Relaxed structures from a DFT study of V on Si's site at the threading edge (a-type) dislocation in SiC (P63mc)

They can include metastable forms and reference structures, such as a clean host or a free molecule. Learned potentials proposed many of the starting structures, and made any amorphous part.

The defect in the dipole's cell (C240Si239V, net moment 1 μB), relaxed in r2SCAN:
480
Lattice="13.9724 -16.1839 0.0157 16.7774 16.1839 -0.0009 0 0 10.0766" pbc="T T T"
Si 3.004 -3.273 0.005
Si 8.899 -3.329 0.009
Si 11.849 -3.198 0.008
Si 21.295 -2.905 0.016
Si 9.945 -0.522 0.007
Si 12.962 -0.447 0.007
Si 16.023 -0.393 0.015
Si 26.492 -0.401 0.016
Si 4.051 2.108 0.01
Si 7.653 2.1 0.023
Si 10.855 2.244 0.004
Si 9.013 4.916 0.001
Si 4.801 -0.776 0.076
Si 7.107 -0.8 0.111
Si 19.177 -0.272 0.089
Si 23.321 -0.281 0.057
C 5.953 -3.476 1.848
C 22.631 2.529 1.847
C 19.752 2.559 1.844
C 14.849 -13.967 1.898
C 13.5 -11.274 1.896
C 16.632 -11.314 1.906
C 10.437 -11.243 1.887
C 9.003 -8.587 1.882
C 12.041 -8.602 1.891
C 15.117 -8.59 1.899
C 18.232 -8.569 1.905
C 21.333 -8.537 1.908
C 7.482 -6.009 1.876
C 10.503 -5.958 1.886
C 13.528 -5.904 1.894
C 16.612 -5.85 1.898
C 19.746 -5.738 1.909
C 22.883 -5.731 1.905
C 8.902 -3.36 1.885
C 3.017 -3.269 1.887
C 11.848 -3.222 1.896
C 14.879 -3.169 1.898
C 18.003 -3.069 1.902
C 24.591 -3.059 1.906
C 21.304 -2.928 1.903
C 7.285 -0.754 1.939
C 4.67 -0.687 1.925
C 1.831 -0.496 1.875
C 10.03 -0.542 1.886
C 12.971 -0.457 1.892
C 15.989 -0.402 1.901
C 26.522 -0.408 1.903
C 29.585 -0.444 1.898
C 23.416 -0.256 1.942
C 4.113 2.094 1.895
C 7.515 2.061 1.904
C 10.785 2.217 1.895
C 13.892 2.295 1.887
C 25.513 2.326 1.879
C 28.522 2.253 1.891
C 16.878 2.377 1.872
C 5.824 4.816 1.892
C 8.982 4.89 1.901
C 12.108 4.977 1.893
C 15.167 5.03 1.884
C 24.208 5.044 1.875
C 18.166 5.099 1.875
C 21.186 5.133 1.877
C 22.724 7.648 1.876
C 10.467 7.682 1.892
C 13.564 7.7 1.887
C 16.613 7.713 1.882
C 19.651 7.689 1.877
C 21.197 10.213 1.873
C 18.174 10.327 1.882
C 12.048 10.396 1.887
C 15.134 10.377 1.885
C 16.811 13.029 1.886
C 13.754 13.064 1.887
C 19.048 -0.207 1.954
Si 13.213 -14.86 2.526
Si 11.925 -12.159 2.523
Si 15.021 -12.185 2.522
Si 10.503 -9.487 2.523
Si 13.566 -9.494 2.525
Si 16.671 -9.496 2.525
Si 19.791 -9.508 2.524
Si 9.001 -6.855 2.522
Si 5.945 -6.821 2.521
Si 12.028 -6.836 2.524
Si 15.091 -6.789 2.524
Si 18.208 -6.719 2.524
Si 21.319 -6.67 2.526
Si 4.445 -4.253 2.514
Si 7.451 -4.294 2.515
Si 10.417 -4.208 2.522
Si 13.405 -4.12 2.524
Si 16.499 -4.042 2.523
Si 26.119 -3.993 2.531
Si 19.707 -3.855 2.525
Si 22.919 -3.874 2.534
Si 5.97 -1.777 2.51
Si 8.721 -1.614 2.522
Si 3.184 -1.508 2.532
Si 11.568 -1.437 2.521
Si 14.56 -1.38 2.516
Si 17.676 -1.275 2.51
Si 24.867 -1.278 2.538
Si 27.991 -1.344 2.53
Si 5.728 0.963 2.468
Si 9.293 1.183 2.505
Si 2.374 1.252 2.504
Si 12.447 1.32 2.514
Si 15.487 1.38 2.512
Si 26.931 1.362 2.524
Si 18.435 1.501 2.488
Si 23.953 1.478 2.514
Si 21.181 1.662 2.543
Si 4.215 3.911 2.499
Si 7.426 3.897 2.5
Si 10.598 4.022 2.511
Si 13.689 4.088 2.515
Si 16.712 4.147 2.511
Si 25.659 4.086 2.519
Si 22.673 4.235 2.518
Si 19.693 4.263 2.516
Si 8.93 6.729 2.514
Si 12.035 6.783 2.516
Si 15.103 6.807 2.517
Si 18.132 6.834 2.517
Si 21.182 6.844 2.52
Si 24.239 6.771 2.519
Si 19.662 9.411 2.519
Si 10.469 9.512 2.514
Si 13.581 9.489 2.516
Si 16.637 9.469 2.518
Si 15.248 12.149 2.517
Si 18.262 12.076 2.52
Si 17.057 14.804 2.515
V 21.496 -0.928 2.658
C 5.952 -1.866 4.327
C 21.164 1.711 4.341
C 13.263 -14.866 4.425
C 11.946 -12.168 4.419
C 15.039 -12.188 4.423
C 10.509 -9.498 4.414
C 13.574 -9.501 4.42
C 16.677 -9.497 4.427
C 19.793 -9.52 4.433
C 9.002 -6.869 4.405
C 5.942 -6.831 4.401
C 12.026 -6.849 4.415
C 15.086 -6.796 4.424
C 18.21 -6.721 4.432
C 21.322 -6.682 4.435
C 4.439 -4.282 4.387
C 7.452 -4.326 4.391
C 10.412 -4.235 4.405
C 13.384 -4.136 4.419
C 16.482 -4.052 4.429
C 26.15 -4.009 4.433
C 22.963 -3.926 4.446
C 19.714 -3.84 4.439
C 8.746 -1.692 4.402
C 3.228 -1.53 4.406
C 11.522 -1.465 4.415
C 14.495 -1.406 4.414
C 28.052 -1.358 4.424
C 17.57 -1.321 4.403
C 24.962 -1.304 4.425
C 21.888 -1.2 4.396
C 5.666 1.05 4.415
C 9.265 1.18 4.422
C 2.412 1.256 4.415
C 12.389 1.308 4.42
C 26.981 1.35 4.419
C 15.418 1.372 4.416
C 23.998 1.441 4.406
C 18.329 1.547 4.4
C 4.217 3.921 4.41
C 7.415 3.87 4.414
C 10.582 4.009 4.415
C 13.665 4.074 4.415
C 16.683 4.145 4.41
C 25.672 4.068 4.414
C 22.68 4.223 4.397
C 19.671 4.257 4.397
C 8.923 6.713 4.418
C 12.03 6.77 4.416
C 15.096 6.798 4.412
C 18.124 6.827 4.402
C 21.178 6.834 4.398
C 24.24 6.764 4.405
C 19.66 9.4 4.398
C 10.477 9.492 4.419
C 13.59 9.478 4.414
C 16.643 9.461 4.406
C 15.276 12.137 4.41
C 18.281 12.065 4.4
C 17.111 14.788 4.411
Si 14.879 -13.973 5.046
Si 10.447 -11.257 5.044
Si 13.513 -11.283 5.043
Si 16.637 -11.318 5.039
Si 9.002 -8.599 5.042
Si 12.041 -8.614 5.043
Si 15.117 -8.598 5.043
Si 18.234 -8.576 5.044
Si 21.331 -8.548 5.046
Si 7.478 -6.029 5.041
Si 10.495 -5.977 5.043
Si 13.516 -5.918 5.043
Si 16.604 -5.859 5.045
Si 22.9 -5.757 5.048
Si 19.753 -5.741 5.043
Si 5.949 -3.522 5.045
Si 8.89 -3.417 5.048
Si 3.042 -3.284 5.034
Si 11.818 -3.241 5.043
Si 14.846 -3.184 5.043
Si 21.399 -2.948 5.046
Si 4.784 -0.705 5.001
Si 12.892 -0.47 5.048
Si 26.594 -0.417 5.046
Si 23.516 -0.301 5.016
Si 7.502 2.018 5.038
Si 4.111 2.108 5.021
Si 10.753 2.211 5.039
Si 28.555 2.241 5.047
Si 13.842 2.285 5.044
Si 25.535 2.299 5.048
Si 19.742 2.526 5.041
Si 22.628 2.475 5.032
Si 5.821 4.805 5.029
Si 8.971 4.868 5.027
Si 12.093 4.965 5.035
Si 15.148 5.025 5.039
Si 24.21 5.029 5.041
Si 18.156 5.092 5.039
Si 21.184 5.109 5.029
Si 22.72 7.635 5.039
Si 10.468 7.666 5.032
Si 13.563 7.692 5.036
Si 16.613 7.707 5.037
Si 19.65 7.678 5.037
Si 21.194 10.198 5.039
Si 18.184 10.32 5.035
Si 12.063 10.386 5.035
Si 15.148 10.37 5.036
Si 16.845 13.021 5.035
Si 13.793 13.058 5.034
Si 17.986 -3.082 5.051
Si 24.637 -3.071 5.052
Si 7.258 -1.013 5.095
Si 9.956 -0.559 5.064
Si 1.909 -0.505 5.056
Si 29.651 -0.453 5.052
Si 15.862 -0.389 5.052
Si 18.659 -0.092 5.107
Si 16.808 2.395 5.055
C 14.867 -13.967 6.94
C 13.506 -11.27 6.933
C 16.63 -11.309 6.935
C 10.443 -11.244 6.929
C 9.007 -8.575 6.922
C 12.041 -8.595 6.93
C 15.116 -8.588 6.936
C 18.234 -8.578 6.943
C 21.334 -8.547 6.945
C 7.484 -5.997 6.915
C 10.494 -5.944 6.924
C 13.52 -5.898 6.933
C 16.611 -5.851 6.941
C 19.748 -5.744 6.943
C 22.877 -5.732 6.948
C 5.95 -3.498 6.907
C 3.036 -3.281 6.903
C 8.867 -3.347 6.914
C 11.813 -3.217 6.926
C 14.858 -3.166 6.933
C 17.998 -3.075 6.944
C 24.591 -3.058 6.949
C 21.301 -2.864 6.949
C 5.127 -0.785 6.875
C 6.767 -0.807 6.889
C 2.032 -0.51 6.938
C 9.804 -0.546 6.941
C 12.869 -0.465 6.934
C 29.675 -0.451 6.94
C 15.908 -0.411 6.934
C 26.596 -0.416 6.937
C 18.943 -0.314 6.892
C 23.547 -0.329 6.903
C 4.109 2.113 6.925
C 7.588 2.091 6.936
C 10.798 2.231 6.935
C 28.545 2.249 6.935
C 13.879 2.294 6.934
C 25.525 2.307 6.933
C 16.869 2.362 6.936
C 19.747 2.572 6.901
C 22.638 2.551 6.894
C 5.832 4.797 6.931
C 8.997 4.902 6.923
C 12.112 4.986 6.927
C 15.168 5.031 6.926
C 18.163 5.114 6.916
C 24.212 5.061 6.918
C 21.185 5.172 6.898
C 10.469 7.686 6.929
C 13.567 7.706 6.927
C 16.614 7.724 6.92
C 19.647 7.708 6.912
C 22.725 7.671 6.914
C 21.194 10.223 6.912
C 18.179 10.336 6.915
C 12.05 10.4 6.93
C 15.143 10.385 6.923
C 16.843 13.032 6.919
C 13.774 13.068 6.924
Si 4.574 -2.494 7.545
Si 22.336 0.855 7.544
Si 21.201 3.479 7.549
Si 16.523 -13.111 7.568
Si 13.358 -13.048 7.567
Si 11.993 -10.367 7.564
Si 15.084 -10.391 7.564
Si 18.229 -10.432 7.566
Si 8.969 -10.309 7.564
Si 7.49 -7.711 7.562
Si 10.523 -7.7 7.563
Si 13.567 -7.69 7.563
Si 16.661 -7.673 7.564
Si 19.775 -7.613 7.565
Si 22.875 -7.584 7.57
Si 5.955 -5.182 7.562
Si 8.961 -5.093 7.566
Si 11.966 -5.003 7.562
Si 15.021 -4.967 7.563
Si 18.13 -4.892 7.564
Si 24.484 -4.859 7.569
Si 21.307 -4.775 7.567
Si 7.337 -2.544 7.569
Si 10.243 -2.328 7.564
Si 13.254 -2.256 7.562
Si 16.326 -2.204 7.565
Si 26.25 -2.188 7.569
Si 19.509 -2.079 7.558
Si 23.067 -2.07 7.572
Si 3.753 0.34 7.566
Si 8.086 0.338 7.586
Si 0.557 0.445 7.559
Si 11.231 0.454 7.57
Si 14.289 0.515 7.572
Si 25.156 0.542 7.569
Si 28.206 0.481 7.57
Si 17.287 0.603 7.59
Si 20.12 0.892 7.554
Si 5.841 2.927 7.568
Si 9.128 3.094 7.558
Si 12.281 3.195 7.562
Si 27.078 3.177 7.567
Si 15.322 3.258 7.569
Si 24.137 3.331 7.559
Si 18.26 3.386 7.563
Si 7.39 5.776 7.552
Si 10.522 5.865 7.554
Si 13.617 5.92 7.558
Si 16.646 5.973 7.559
Si 19.663 5.993 7.558
Si 22.718 5.957 7.559
Si 21.189 8.511 7.558
Si 12.02 8.601 7.555
Si 15.098 8.614 7.556
Si 18.143 8.593 7.556
Si 19.725 11.159 7.555
Si 13.631 11.289 7.554
Si 16.701 11.264 7.555
Si 18.419 13.901 7.554
Si 15.376 13.961 7.553
C 8.959 -10.302 9.444
C 7.493 -7.695 9.441
C 5.959 -5.151 9.434
C 8.978 -5.075 9.449
C 4.518 -2.479 9.428
C 7.396 -2.501 9.435
C 3.563 0.368 9.434
C 8.285 0.377 9.442
C 20.411 0.881 9.437
C 22.039 0.865 9.433
C 24.106 3.336 9.426
C 18.3 3.387 9.426
C 21.203 3.527 9.413
C 16.66 5.977 9.444
C 19.666 6.011 9.436
C 22.722 5.976 9.436
C 21.194 8.524 9.439
C 15.097 8.621 9.449
C 18.139 8.601 9.443
C 19.711 11.165 9.444
C 16.684 11.273 9.448
C 18.369 13.913 9.445
C 15.327 13.969 9.448
C 14.431 -15.725 9.459
C 16.494 -13.102 9.471
C 13.322 -13.037 9.461
C 11.981 -10.357 9.455
C 15.074 -10.382 9.465
C 18.23 -10.433 9.472
C 10.525 -7.69 9.451
C 13.57 -7.678 9.46
C 16.665 -7.665 9.466
C 19.774 -7.603 9.471
C 22.876 -7.578 9.474
C 11.983 -4.985 9.457
C 15.039 -4.951 9.461
C 18.143 -4.877 9.466
C 24.469 -4.851 9.469
C 21.305 -4.774 9.469
C 10.295 -2.303 9.453
C 13.306 -2.238 9.459
C 16.379 -2.186 9.464
C 26.2 -2.182 9.468
C 19.562 -2.062 9.476
C 23.007 -2.074 9.481
C 11.345 0.476 9.451
C 14.393 0.529 9.459
C 28.122 0.491 9.462
C 17.456 0.599 9.465
C 25.024 0.555 9.466
C 5.847 2.886 9.466
C 9.163 3.111 9.465
C 12.325 3.21 9.458
C 27.042 3.19 9.45
C 15.37 3.271 9.45
C 7.392 5.778 9.46
C 10.535 5.876 9.459
C 13.632 5.93 9.452
C 12.019 8.609 9.454
C 13.613 11.297 9.45
Si 14.816 -13.962 10.085
Si 13.486 -11.264 10.083
Si 16.614 -11.304 10.086
Si 10.424 -11.234 10.081
Si 9 -8.568 10.08
Si 12.037 -8.587 10.081
Si 15.113 -8.581 10.082
Si 18.233 -8.574 10.083
Si 21.334 -8.539 10.086
Si 7.483 -5.975 10.08
Si 10.503 -5.936 10.082
Si 13.531 -5.886 10.081
Si 16.621 -5.84 10.08
Si 19.749 -5.744 10.085
Si 22.876 -5.727 10.084
Si 5.95 -3.435 10.063
Si 14.893 -3.149 10.082
Si 18.03 -3.055 10.08
Si 24.56 -3.041 10.087
Si 1.9 -0.498 10.068
Si 29.589 -0.44 10.088
Si 13.94 2.308 10.079
Si 25.469 2.322 10.079
Si 28.493 2.257 10.083
Si 16.941 2.376 10.074
Si 22.58 2.544 10.067
Si 19.823 2.562 10.064
Si 5.833 4.796 10.07
Si 12.134 4.999 10.076
Si 15.191 5.044 10.076
Si 18.189 5.116 10.075
Si 24.194 5.06 10.077
Si 21.19 5.19 10.083
Si 10.476 7.695 10.073
Si 13.571 7.716 10.074
Si 16.62 7.728 10.076
Si 19.652 7.721 10.078
Si 22.728 7.682 10.078
Si 21.199 10.243 10.077
Si 18.169 10.341 10.077
Si 12.041 10.412 10.071
Si 15.132 10.393 10.074
Si 16.806 13.044 10.076
Si 13.738 13.081 10.073

The defect in the dipole's cell (C240Si239V, net moment 1 μB), relaxed in r2SCAN:
480
Lattice="13.9724 -16.1839 0.0157 16.7774 16.1839 -0.0009 0 0 10.0766" pbc="T T T"
Si 3.009 -3.271 0.005
Si 8.904 -3.333 0.007
Si 11.853 -3.2 0.007
Si 9.948 -0.525 0.007
Si 12.962 -0.446 0.006
Si 16.022 -0.384 0.012
Si 23.34 -0.288 0.016
Si 4.047 2.111 0.009
Si 7.648 2.099 0.023
Si 10.849 2.242 0.004
Si 19.824 2.569 0.008
Si 9.009 4.914 0.001
Si 4.808 -0.772 0.075
Si 7.114 -0.803 0.111
Si 19.162 -0.24 0.078
C 5.959 -3.473 1.848
C 14.841 -13.964 1.899
C 10.423 -11.253 1.888
C 13.493 -11.274 1.897
C 16.627 -11.309 1.907
C 8.994 -8.599 1.881
C 12.036 -8.606 1.891
C 15.117 -8.585 1.9
C 18.234 -8.561 1.907
C 21.333 -8.538 1.91
C 7.484 -6.011 1.874
C 10.504 -5.966 1.886
C 13.531 -5.904 1.894
C 16.622 -5.836 1.899
C 22.901 -5.756 1.906
C 19.761 -5.723 1.912
C 8.91 -3.368 1.883
C 3.024 -3.264 1.886
C 11.855 -3.226 1.895
C 14.89 -3.163 1.898
C 24.61 -3.071 1.908
C 18.029 -3.037 1.905
C 21.383 -2.952 1.895
C 7.302 -0.762 1.935
C 4.679 -0.68 1.926
C 1.837 -0.492 1.874
C 10.037 -0.547 1.886
C 12.975 -0.456 1.892
C 15.992 -0.389 1.898
C 26.529 -0.412 1.9
C 29.59 -0.443 1.897
C 23.427 -0.295 1.902
C 19.006 -0.092 1.919
C 4.103 2.1 1.896
C 7.503 2.058 1.904
C 10.775 2.213 1.894
C 13.88 2.299 1.885
C 25.48 2.308 1.881
C 28.508 2.251 1.892
C 16.847 2.413 1.868
C 22.54 2.479 1.859
C 19.765 2.566 1.858
C 5.819 4.818 1.893
C 8.977 4.887 1.901
C 12.103 4.975 1.892
C 15.158 5.042 1.883
C 24.18 5.019 1.876
C 18.166 5.102 1.875
C 21.181 5.141 1.87
C 22.723 7.647 1.874
C 10.471 7.673 1.893
C 13.563 7.701 1.888
C 16.614 7.716 1.882
C 19.651 7.693 1.876
C 21.201 10.215 1.873
C 18.178 10.331 1.882
C 12.055 10.39 1.889
C 15.139 10.377 1.885
C 16.819 13.032 1.886
C 13.764 13.063 1.888
Si 13.206 -14.859 2.526
Si 11.915 -12.161 2.524
Si 15.015 -12.182 2.523
Si 10.496 -9.494 2.522
Si 13.564 -9.493 2.525
Si 16.67 -9.49 2.526
Si 19.789 -9.506 2.526
Si 8.999 -6.864 2.521
Si 5.947 -6.823 2.519
Si 12.03 -6.839 2.523
Si 15.097 -6.781 2.524
Si 18.216 -6.708 2.527
Si 21.327 -6.676 2.531
Si 4.451 -4.251 2.513
Si 7.455 -4.297 2.514
Si 10.423 -4.216 2.521
Si 13.414 -4.118 2.523
Si 16.516 -4.023 2.525
Si 26.138 -4.002 2.534
Si 22.967 -3.933 2.543
Si 19.725 -3.844 2.539
Si 5.98 -1.772 2.51
Si 8.731 -1.624 2.52
Si 3.192 -1.503 2.533
Si 11.574 -1.44 2.52
Si 14.568 -1.373 2.513
Si 24.904 -1.291 2.542
Si 28.002 -1.345 2.531
Si 17.7 -1.227 2.507
Si 5.707 0.98 2.471
Si 9.284 1.174 2.505
Si 2.368 1.257 2.505
Si 12.44 1.32 2.513
Si 15.477 1.394 2.51
Si 26.914 1.359 2.526
Si 23.898 1.473 2.521
Si 18.404 1.562 2.477
Si 4.208 3.917 2.501
Si 7.42 3.896 2.501
Si 10.593 4.019 2.511
Si 13.684 4.091 2.514
Si 25.638 4.073 2.517
Si 16.701 4.168 2.509
Si 22.63 4.191 2.509
Si 19.702 4.259 2.51
Si 8.93 6.725 2.516
Si 12.037 6.778 2.517
Si 15.102 6.813 2.517
Si 18.134 6.836 2.516
Si 21.181 6.844 2.518
Si 24.226 6.753 2.517
Si 19.666 9.414 2.518
Si 10.482 9.494 2.518
Si 13.588 9.487 2.517
Si 16.642 9.47 2.518
Si 15.258 12.148 2.518
Si 18.269 12.079 2.52
Si 17.063 14.806 2.515
Si 21.839 -1.237 2.63
V 21.091 1.227 2.575
C 5.959 -1.862 4.327
C 21.114 1.643 4.331
C 13.257 -14.865 4.425
C 11.939 -12.17 4.419
C 15.035 -12.186 4.423
C 10.505 -9.504 4.414
C 13.573 -9.5 4.421
C 16.677 -9.492 4.428
C 19.792 -9.519 4.435
C 9.001 -6.876 4.404
C 12.029 -6.851 4.415
C 5.944 -6.833 4.399
C 15.092 -6.79 4.425
C 18.217 -6.713 4.434
C 21.328 -6.687 4.439
C 4.444 -4.279 4.386
C 7.456 -4.328 4.39
C 10.419 -4.242 4.404
C 13.392 -4.134 4.418
C 16.495 -4.039 4.43
C 26.164 -4.016 4.434
C 19.732 -3.827 4.445
C 8.756 -1.702 4.4
C 3.236 -1.525 4.407
C 11.528 -1.468 4.414
C 14.502 -1.403 4.411
C 28.065 -1.358 4.425
C 17.593 -1.303 4.397
C 21.998 -1.278 4.401
C 24.99 -1.307 4.425
C 5.653 1.059 4.415
C 9.258 1.175 4.422
C 2.407 1.26 4.416
C 12.382 1.308 4.419
C 26.971 1.346 4.419
C 15.406 1.381 4.415
C 23.973 1.421 4.409
C 18.299 1.578 4.4
C 4.212 3.926 4.411
C 7.41 3.869 4.415
C 10.578 4.007 4.416
C 13.661 4.076 4.415
C 25.66 4.057 4.413
C 16.674 4.16 4.408
C 22.659 4.204 4.391
C 19.667 4.27 4.391
C 8.923 6.709 4.419
C 12.032 6.766 4.417
C 15.096 6.804 4.411
C 18.124 6.834 4.401
C 21.177 6.835 4.396
C 24.232 6.752 4.403
C 19.664 9.403 4.397
C 10.488 9.478 4.422
C 13.596 9.477 4.415
C 16.648 9.464 4.406
C 15.285 12.137 4.41
C 18.288 12.069 4.4
C 17.118 14.79 4.411
C 22.981 -3.96 4.454
Si 14.874 -13.97 5.046
Si 10.437 -11.264 5.043
Si 13.508 -11.283 5.043
Si 16.633 -11.314 5.04
Si 8.996 -8.608 5.041
Si 12.039 -8.617 5.043
Si 15.117 -8.594 5.043
Si 18.235 -8.572 5.045
Si 21.332 -8.551 5.048
Si 7.479 -6.032 5.04
Si 10.497 -5.984 5.042
Si 13.52 -5.917 5.043
Si 16.611 -5.85 5.045
Si 19.764 -5.734 5.046
Si 5.954 -3.521 5.044
Si 8.898 -3.424 5.047
Si 3.049 -3.281 5.033
Si 11.823 -3.244 5.042
Si 14.854 -3.178 5.043
Si 18.002 -3.067 5.05
Si 4.793 -0.699 5.001
Si 12.895 -0.469 5.047
Si 15.862 -0.377 5.049
Si 26.606 -0.423 5.046
Si 23.517 -0.338 5.029
Si 7.493 2.016 5.039
Si 4.104 2.113 5.022
Si 10.746 2.208 5.039
Si 28.547 2.24 5.046
Si 13.833 2.288 5.043
Si 25.517 2.288 5.048
Si 19.721 2.549 5.022
Si 22.596 2.461 5.012
Si 5.818 4.806 5.031
Si 8.967 4.865 5.028
Si 12.091 4.963 5.035
Si 15.142 5.033 5.039
Si 24.194 5.013 5.036
Si 18.151 5.1 5.036
Si 21.178 5.112 5.028
Si 22.718 7.633 5.037
Si 10.472 7.658 5.035
Si 13.565 7.692 5.037
Si 16.615 7.711 5.036
Si 19.651 7.681 5.035
Si 21.198 10.199 5.038
Si 18.189 10.322 5.035
Si 12.071 10.38 5.037
Si 15.154 10.37 5.036
Si 16.853 13.023 5.035
Si 13.803 13.057 5.034
Si 22.912 -5.774 5.054
Si 24.649 -3.08 5.05
Si 21.432 -2.934 5.073
Si 7.272 -1.026 5.098
Si 9.961 -0.563 5.063
Si 1.915 -0.502 5.056
Si 29.658 -0.453 5.053
Si 18.648 -0.055 5.112
Si 16.788 2.415 5.057
C 14.863 -13.966 6.941
C 13.501 -11.271 6.933
C 16.626 -11.306 6.936
C 10.436 -11.249 6.929
C 9.003 -8.581 6.921
C 12.039 -8.598 6.929
C 15.116 -8.585 6.936
C 18.234 -8.574 6.944
C 21.333 -8.548 6.947
C 7.485 -5.999 6.914
C 10.495 -5.948 6.924
C 13.522 -5.897 6.933
C 16.616 -5.845 6.942
C 19.754 -5.74 6.947
C 5.954 -3.498 6.905
C 8.872 -3.351 6.913
C 3.042 -3.278 6.903
C 11.817 -3.219 6.926
C 14.863 -3.163 6.933
C 18.007 -3.066 6.945
C 24.601 -3.065 6.948
C 5.133 -0.783 6.874
C 6.773 -0.808 6.888
C 2.037 -0.507 6.938
C 9.806 -0.549 6.94
C 12.869 -0.465 6.932
C 15.906 -0.406 6.928
C 26.603 -0.419 6.937
C 29.68 -0.45 6.941
C 18.94 -0.303 6.892
C 23.558 -0.337 6.913
C 4.106 2.116 6.926
C 7.583 2.09 6.936
C 10.793 2.23 6.935
C 28.539 2.247 6.935
C 13.872 2.297 6.934
C 25.515 2.3 6.932
C 16.858 2.374 6.936
C 22.621 2.542 6.879
C 19.741 2.578 6.887
C 5.829 4.798 6.932
C 8.993 4.901 6.924
C 12.109 4.985 6.927
C 15.163 5.037 6.926
C 18.159 5.118 6.914
C 24.202 5.051 6.915
C 21.18 5.173 6.895
C 10.471 7.682 6.93
C 13.567 7.706 6.927
C 16.615 7.727 6.919
C 19.648 7.711 6.91
C 22.723 7.67 6.912
C 21.197 10.224 6.91
C 18.183 10.339 6.914
C 12.056 10.397 6.931
C 15.147 10.385 6.923
C 16.848 13.034 6.919
C 13.781 13.066 6.924
C 22.883 -5.74 6.955
C 21.315 -2.877 6.969
Si 4.58 -2.492 7.545
Si 22.332 0.845 7.534
Si 20.117 0.902 7.546
Si 21.194 3.48 7.545
Si 16.519 -13.109 7.569
Si 13.353 -13.049 7.567
Si 11.986 -10.37 7.564
Si 15.08 -10.389 7.564
Si 18.227 -10.43 7.567
Si 8.959 -10.317 7.562
Si 7.488 -7.714 7.561
Si 10.519 -7.705 7.563
Si 13.565 -7.69 7.563
Si 16.661 -7.669 7.565
Si 19.777 -7.61 7.567
Si 22.878 -7.589 7.573
Si 5.957 -5.182 7.562
Si 8.963 -5.097 7.566
Si 11.967 -5.005 7.562
Si 15.024 -4.964 7.563
Si 18.136 -4.885 7.565
Si 24.491 -4.864 7.569
Si 21.315 -4.777 7.573
Si 7.343 -2.547 7.568
Si 10.247 -2.331 7.563
Si 13.257 -2.256 7.561
Si 16.331 -2.198 7.563
Si 26.257 -2.191 7.567
Si 19.519 -2.07 7.56
Si 23.079 -2.078 7.57
Si 3.757 0.342 7.566
Si 8.088 0.338 7.586
Si 0.56 0.447 7.559
Si 11.231 0.453 7.569
Si 14.286 0.519 7.57
Si 25.159 0.535 7.567
Si 28.209 0.479 7.57
Si 17.276 0.616 7.584
Si 5.837 2.928 7.569
Si 9.123 3.093 7.558
Si 12.275 3.195 7.561
Si 27.068 3.171 7.566
Si 15.313 3.265 7.57
Si 24.121 3.32 7.555
Si 18.256 3.391 7.561
Si 7.387 5.775 7.554
Si 10.52 5.862 7.555
Si 13.613 5.921 7.558
Si 16.644 5.976 7.559
Si 19.66 5.996 7.557
Si 22.714 5.956 7.558
Si 21.189 8.511 7.557
Si 12.022 8.598 7.556
Si 15.099 8.615 7.556
Si 18.144 8.595 7.555
Si 19.729 11.161 7.555
Si 13.636 11.287 7.555
Si 16.705 11.265 7.554
Si 18.424 13.903 7.554
Si 15.382 13.961 7.553
C 8.948 -10.311 9.444
C 7.491 -7.697 9.44
C 5.962 -5.15 9.433
C 8.98 -5.078 9.448
C 4.524 -2.476 9.428
C 7.402 -2.504 9.433
C 3.567 0.37 9.434
C 8.287 0.377 9.441
C 20.409 0.892 9.428
C 22.039 0.857 9.425
C 15.361 3.278 9.448
C 24.087 3.323 9.427
C 18.299 3.391 9.426
C 21.197 3.528 9.407
C 16.657 5.98 9.443
C 19.662 6.014 9.433
C 22.718 5.975 9.433
C 21.194 8.525 9.438
C 15.097 8.622 9.449
C 18.139 8.603 9.443
C 19.715 11.168 9.444
C 16.688 11.275 9.448
C 18.374 13.915 9.445
C 15.333 13.969 9.448
C 14.434 -15.724 9.459
C 16.49 -13.099 9.472
C 13.316 -13.038 9.462
C 11.973 -10.361 9.456
C 15.069 -10.38 9.466
C 18.227 -10.429 9.473
C 10.521 -7.696 9.45
C 13.567 -7.678 9.46
C 16.665 -7.66 9.468
C 19.776 -7.599 9.474
C 22.878 -7.583 9.475
C 11.984 -4.987 9.457
C 15.042 -4.949 9.461
C 18.15 -4.869 9.469
C 24.476 -4.856 9.471
C 21.314 -4.776 9.477
C 10.299 -2.305 9.452
C 13.31 -2.238 9.458
C 16.385 -2.179 9.464
C 26.208 -2.185 9.468
C 23.025 -2.083 9.476
C 19.575 -2.048 9.485
C 11.345 0.475 9.45
C 14.39 0.534 9.457
C 25.029 0.548 9.462
C 28.125 0.489 9.462
C 17.445 0.612 9.451
C 5.842 2.888 9.466
C 9.157 3.11 9.466
C 12.318 3.211 9.457
C 27.03 3.183 9.452
C 7.389 5.778 9.461
C 10.531 5.873 9.459
C 13.627 5.931 9.452
C 12.019 8.607 9.455
C 13.617 11.295 9.451
Si 14.812 -13.961 10.086
Si 13.48 -11.264 10.083
Si 16.609 -11.301 10.086
Si 10.413 -11.239 10.081
Si 8.994 -8.575 10.08
Si 12.033 -8.59 10.081
Si 15.111 -8.578 10.083
Si 18.233 -8.569 10.085
Si 21.333 -8.54 10.088
Si 7.485 -5.978 10.079
Si 10.503 -5.941 10.081
Si 13.532 -5.885 10.081
Si 16.625 -5.833 10.081
Si 19.755 -5.739 10.088
Si 22.885 -5.737 10.084
Si 5.955 -3.435 10.063
Si 14.899 -3.145 10.081
Si 18.042 -3.043 10.083
Si 24.575 -3.05 10.087
Si 21.32 -2.91 10.074
Si 1.905 -0.496 10.068
Si 26.499 -0.404 10.088
Si 29.594 -0.44 10.087
Si 13.933 2.311 10.078
Si 25.454 2.315 10.078
Si 28.485 2.256 10.084
Si 16.932 2.388 10.07
Si 22.555 2.535 10.083
Si 5.829 4.798 10.071
Si 12.13 4.998 10.076
Si 15.186 5.049 10.075
Si 24.181 5.048 10.077
Si 18.187 5.119 10.077
Si 21.185 5.19 10.079
Si 10.477 7.69 10.074
Si 13.572 7.716 10.074
Si 16.621 7.73 10.076
Si 19.652 7.723 10.077
Si 22.727 7.68 10.076
Si 21.202 10.244 10.077
Si 18.173 10.343 10.076
Si 12.047 10.408 10.072
Si 15.136 10.393 10.074
Si 16.812 13.045 10.076
Si 13.747 13.079 10.073
